Computed values

DSH gives In$_{2}$Sb$_{2}$S$_{3}$Se$_{3}$ (R3m, #160) a calculated minimum direct band gap of 1.460 eV.